First-principles data

Formula; Case; Method; Remark; N(film)–W(electrode) contacts per unit interface area [per nm²]; Shortest N(film)–W(electrode) distance [Å]; Average contact length d_avg from nitrogen in the film to tungsten in the electrode [Å]; Sc(film)–W(electrode) contacts per unit interface area [per nm²]; Shortest Sc(film)–W(electrode) distance [Å]; Average contact length d_avg from scandium in the film to tungsten in the electrode [Å]
short-circuited W(110)/wurtzite Al0.67Sc0.33N(0001)/W(110) capacitor; 8 cation planes thick, ordered alloy with zigzag chains of the rarer cation, bcc W strained to fit the film, abrupt single-domain model, with 1 N added for each outermost cation at its top interface, polarized toward the top interface, at the interface that the polarization points toward; r²SCAN+rVV10; not checked against measurements; 33.8; 1.94; 2.07; 10.9; 3.28; 3.55